First-principles data

With DFT-r2SCAN, we obtain for La<sub>2</sub>CN<sub>3</sub>Cl (Cmmm) a density of 4.77 g/cm³, an energy above competing phases of -94 meV/atom and a cohesive energy of 6.05 eV/atom. With rev-vdW-DF2, we obtain for Zr<sub>3</sub>Te<sub>4</sub>S<sub>2</sub> (C2/m) a density of 5.54 g/cm³, an energy above competing phases of 34 meV/atom and a states at Fermi level of 0.21 per eV per atom. With DFT-r2SCAN, we obtain for AcGe<sub>2</sub> (I4<sub>1</sub>/amd) a density of 7.86 g/cm³, an energy above competing phases of -16 meV/atom, a cohesive energy of 4.47 eV/atom and a states at Fermi level of 0.39 per eV per atom. With r2SCAN+rVV10, we obtain for AuSeO<sub>3</sub> (P-1) a density of 7.07 g/cm³, an energy above competing phases of 33 meV/atom and a cohesive energy of 3.51 eV/atom. With DFT-r2SCAN, we obtain for Ni<sub>4</sub>Ca<sub>3</sub>Si<sub>4</sub> (Immm) a density of 4.13 g/cm³, an energy above competing phases of 39 meV/atom, a cohesive energy of 4.54 eV/atom and a states at Fermi level of 0.46 per eV per atom. With DFT-r2SCAN, we obtain for Fe<sub>2</sub>BaAs<sub>2</sub> (I4/mmm) a density of 6.15 g/cm³, an energy above competing phases of -90 meV/atom, a cohesive energy of 4.11 eV/atom and a states at Fermi level of 0.09 per eV per atom. Calculations on Ni<sub>2</sub>W<sub>3</sub>N (P4<sub>1</sub>32) with DFT-r2SCAN yield a density of 15.62 g/cm³, an energy above competing phases of 0 meV/atom, a cohesive energy of 6.52 eV/atom and a states at Fermi level of 0.39 per eV per atom. Calculations on BiSb<sub>2</sub>Se<sub>4</sub> (Cmcm) with r2SCAN+rVV10 yield a density of 6.66 g/cm³, an energy above competing phases of 105 meV/atom, a cohesive energy of 2.91 eV/atom and a states at Fermi level of 0.44 per eV per atom. With DFT-r2SCAN, we obtain for SrCa<sub>4</sub>P<sub>3</sub>O<sub>12</sub>F (P6<sub>3</sub>) a density of 3.43 g/cm³, an energy above competing phases of 4 meV/atom and a cohesive energy of 5.89 eV/atom. Calculations on Cu<sub>2</sub>Hf (Imma) with DFT-r2SCAN yield a density of 11.43 g/cm³, an energy above competing phases of 42 meV/atom, a cohesive energy of 4.86 eV/atom and a states at Fermi level of 0.47 per eV per atom. With r2SCAN+rVV10, we obtain for Zn<sub>3</sub>P<sub>2</sub>O<sub>8</sub> (C2/c) a density of 4.24 g/cm³, an energy above competing phases of -8 meV/atom and a cohesive energy of 4.85 eV/atom. Measurements on it find a density of 3.83 g/cm³ (monoclinic). Calculations on YVO4 (I41/amd) with r2SCAN+U yield a density of 4.24 g/cm³ and an energy above competing phases of -194 meV/atom. Experimentally, it has a density of 4.22 g/cm³ (298 K).